Calculated properties

With r²SCAN+rVV10, we obtain for a randomly mixed alloy of LaCo0.5Ru0.5Si (No. 129) a volume of 20.3 Å^3/atom.